DFT results

Q: What does DFT-HSE06 give for a 2D slab of ordered In0.5Ga0.5Se (remark: doubtful)?
A: The electron affinity is 4.0 eV.

Q: What does rev-vdW-DF2 give for potassium hexachlorotungstate(IV) in Fm-3m, cubic ((001) plane strained biaxially by -1%)?
A: The computed band-gap energy is 0.0 eV.